Simulation summary

baddeleyite-type HfO2, substitutional scandium impurity at the hafnium site adjacent to a substitutional niobium impurity at the hafnium site (Sc_Hf–Nb_Hf), charge -1, spin 1/2, about C1 symmetry, nucleus: O with 1 Nb at 1.96 Å, 1 Hf at 2.10 Å and 1 Sc at 2.10 Å, 1.96 Å from the atom with the most spin by PBEsol on HSE06 geometries -> a_iso(¹⁷O) 4.29 MHz, anisotropic ¹⁷O hyperfine coupling constant b (A∥ = a + 2b) -4.23 MHz, ¹⁷O quadrupole coupling constant 1.62 MHz, Voronoi spin population of the atom 0.030 electrons
c-BN, missing nitrogen atom (v_N), net spin 1 μB at charge +2 and 0 μB at charge +1 by HISS (remark: such values missed their lab check) -> Eem for electron capture at q = +2 (vertical, if radiative) 4.36 eV, vertical electron photoionization energy of the defect in charge state +1 6.63 eV, vertical photoionization energy for hole emission from charge state +2 2.29 eV
bare Au(111), ordered monolayer of the alcohol C18H38O (R-OH → RO* + ½ H2, R = octadecyl), 4.58 molecules per nm², 1 per cell by BEEF-vdW on rev-vdW-DF2 geometries (remark: not checked against measurements; without the herringbone reconstruction) -> ΔE_rxn per molecule (vs uncoated surface + gas, negative if favourable) 0.04 eV, bare-surface work function Φ0 5.33 eV
diffusion of the Co vacancy along the coincidence interface of B20 CoSi(001) with Ti(0001), matched at 6:15 surface cells, rotated by 0°, Ti strained by 3.4% and -0.5% by r2SCAN (remark: this method missed its lab check; an idealized interface; metastable, as the host can rebuild around the defect; the host has moments that may be an artifact; not relaxed in its magnetic state; r2SCAN probably overstates its magnetism; the interface was relaxed in a higher electronic state) -> E_seg relative to the same defect in bulk CoSi (negative = bound) -0.32 eV
bixbyite (Ia-3) Y2O3 with a hydroxylated (111) face carrying bridging OH at an areal density of 3.1 nm⁻², F atom (in C5HF6O2; bonded to C; one of 6 alike) of reacted hexafluoroacetylacetone (enol) (split into C5HF6O2 (on Y) and H (on O)), coverage 0.52 per nm² by r2SCAN ΔSCF on r2SCAN+rVV10 geometries (remark: its lab check passed, but had no case like this; other products may be lower) -> F 1s core ionization energy (relative to the vacuum level of the surface with no adsorbate, calibrated using one experimental peak) 692.93 eV
Si0.5Ge0.5(100), with OH on each dimer's Si and H on its Ge, on alternate sides of the row, reaction O-H* + TiCl4 → O-TiCl3* + HCl (first ligand exchange), 1.22 nm² cell by HSE06-D3(BJ)//r2SCAN+rVV10 with a CCSD(T) cluster correction (remark: not checked against measurements; one random arrangement of the alloy) -> ΔE_ads before reaction (negative if bound) -1.01 eV, ΔE_rxn from the separated reactants to the separated products -0.68 eV, product-complex energy relative to the separated reactants (products adsorbed, not yet desorbed) -0.88 eV, desorption energy of the volatile product 0.20 eV
Cl-substituted GaAs (F-43m, 3.12% Cl occupancy on the As site, 6.9×10²⁰ cm⁻³), periodic array of neutral dopants, at the undoped r2SCAN lattice, site symmetry mm2, no spin-orbit coupling by r2SCAN (remark: not checked against measurements; other states lie between the host-like edges) -> calculated dopant-induced band-gap change ΔEg between host-derived band edges 0.133 eV
HfZrO4 (space group Pc), Sr on Hf's site next to Y on Hf's site, polar orthorhombic phase, Hf and Zr in alternate (001) planes, charge 0, spin 1/2, about C1 symmetry, nucleus: Hf with 7 O at 1.96 to 2.25 Å, 3.14 Å from the atom with the most spin by r2SCAN on HSE06 geometries (remark: a lower, rearranged state exists) -> Voronoi spin population of the atom -0.004 electrons
m-phase HfO2(001) on an amorphous SiO2 layer, Hf atom (bonded to 6 O at 2.05 to 2.25 Å; 2.2 Å from the defect's centre; 4.1 Å into the monoclinic HfO2 from the interface) at an O vacancy (charge +1; spin moment 1 μB; 5.9 Å into the monoclinic HfO2 from the interface) in a stack by r2SCAN ΔSCF on HSE06 geometries (remark: atoms' shifts narrowly missed their lab check; one small model of the interface; the mean of any spin-split line; includes a move of the unpaired electrons, which photoemission may not show; the frozen core made Hf's shifts 21% too large in test molecules) -> XPS binding-energy shift of Hf 4f from the same atom's defect-free value -0.21 eV
RhAl (space group Pm-3m), vacancy-mediated ruthenium diffusion, starting from Ru on Al's site and a vacancy of Al, whose lowest pair has Ru moved to Rh's site by optB86b-vdW on r2SCAN geometries (remark: the same calculation in r2SCAN missed its lab check; an upper bound) -> Q at fixed vacancy concentration 1.92 eV
bare Pt(111) surface, O atom (in O2; bonded to O, and to 2 Pt of the surface) of reacted O3 (split into O2 (on Pt) and O (on Pt)), coverage 0.94 per nm² by PBEsol ΔSCF on r2SCAN+rVV10 geometries (remark: other products may be lower) -> O 1s core-level binding energy (CLBE, Fermi-level reference, aligned to one measured peak) 531.66 eV
F/Si(100)-(2×1) (1 ML, one F per dimer atom), N atom (in C2H6N; bonded to 2 C, and to Si of the surface) of reacted Sn(NMe2)4 (split into C6H18FN3Sn (with F from the slab, with no bond to the surface) and C2H6N (on Si)), coverage 0.85 per nm² by HSE06 ΔSCF on r2SCAN+rVV10 geometries (remark: not checked against measurements; other products may be lower) -> N 1s BE shift vs. N bonded to 2 C and Sn in Sn(NMe2)4(g) 0.63 eV